Simulation summary

amorphous SiO₂ surface with an OH density of 4.1 nm⁻², bis(ethylcyclopentadienyl)ruthenium adsorbed on a full inhibitor layer of (tert-butyl)(dimethylamino)dimethylsilane (bound by SiMe2(tBu)(NMe2) + H* → SiC6H15* + C2H7N; 2.1 per nm²), 1.45 nm² of surface per supercell
functional: r²SCAN+rVV10
remark: one patch of a glass that a learned potential made; the slab has a lower form
shortest distance from the molecule's H to the surface's O: 2.53 Å
height of the precursor's Ru above the undisturbed layer's top heavy atom: 0.5 Å
net Bader charge of the adsorbed molecule: 0.00 e

product state of O-H* + Ru(EtCp)(NC4H4) → O-Ru(EtCp)* + pyrrole on a-HfO₂ at 6.7 OH nm⁻², H2 adsorbed, 1.19 nm² of surface per supercell
functional: r²SCAN+rVV10
remark: one patch of a glass that a learned potential made
shortest distance from the molecule's H to the surface's O: 2.49 Å
net Bader charge of the adsorbed molecule: 0.00 e

TiN (100), bare, H2 adsorbed on a full inhibitor layer of methanesulfonic acid (bound by MeSO3H → CH3SO3* + ½ H2; 5.6 per nm²), 1.78 nm² of surface per supercell
functional: r²SCAN+rVV10
shortest distance from the molecule's H to the surface's O: 2.54 Å
net Bader charge of the adsorbed molecule: 0.00 e

amorphous MoO3 with 4.1 OH per nm² (a model of molybdenum's native oxide), carrying the product of O-H* + MoO2(acac)2 → O-MoO2(acac)* + Hacac, H2 adsorbed, 1.46 nm² cell
functional: r²SCAN+rVV10
remark: one patch of a glass that a learned potential made; the precursor's own reaction is doubtful
shortest distance from the molecule's H to the surface's O: 2.78 Å
net Bader charge of the adsorbed molecule: 0.01 e